First-principles data

DFT-r2SCAN gives Nb2TiAlC2 (P63mc) an electronic DOS in a window of about ±0.4 eV centered on the Fermi energy of 0.308 states/eV per atom.